Simulation summary

amorphous Al2O3 on amorphous InGaZn4O7, added Sn atom (bonded to 6 O at 2.02 to 2.29 Å; 7.0 Å into the amorphous InGaZn4O7 from the interface) at Sn on Zn's site with added H (charge +3; 6.2 Å into the amorphous InGaZn4O7 from the interface) in a stack; PBEsol ΔSCF on HSE06 geometries (remark: atoms' shifts narrowly missed their lab check; one small model of the interface; includes a wider rearrangement of the stack); Sn 3d5/2 core-electron binding energy (CEBE) relative to E_v of amorphous InGaZn4O7, after one-point calibration to experiment 485.58 eV
amorphous InGaZnO4 with 6.9 OH per nm², Sn atom (in C3H10NOSn; bonded to O, C and N, and to 2 O of the surface) of the adsorbed product of the step O-SnMe(NMe2)2* + H2O → O-SnMe(NMe2)(OH)* + HNMe2 (earlier: SnMe(NMe2)3 binds at O-H and loses NMe2 as HNMe2), coverage 0.86 per nm²; PBEsol ΔSCF on r2SCAN+rVV10 geometries (remark: its lab check passed, but had no case like this; one small patch, and a learned potential made the glass; the surface is metastable, as it has a lower form; its calibration, in a metal, may not carry over; the product may have lower forms); Sn 3d5/2 BE (vs. E_vac of the adsorbate-free surface, one-point calibration to experiment) 491.38 eV
hydroxylated α-Al2O3(0001), with 15.3 bridging OH per nm², Sn atom (bonded to 2 Cl, and to O of the surface) of intact adsorbed SnCl2, coverage 0.73 per nm²; PBEsol ΔSCF on r2SCAN+rVV10 geometries (remark: its lab check passed, but had no case like this; its calibration, in a metal, may not carry over); Sn 3d5/2 BE (vs. E_vac of the adsorbate-free surface, one-point calibration to experiment) 490.68 eV